Q: What does r2SCAN give for NbNi12Sb3 in P4/mmm, #123?
A: The bulk modulus is 192 GPa.

Task: estimate the r2SCAN+SOC result for ZnSnTeO6 in P-31c.
Answer: valence spin splitting 0.00 meV, valence spin splitting coefficient α 0.00 eV Å, conduction spin splitting 0.00 meV and conduction spin splitting coefficient α 0.00 eV Å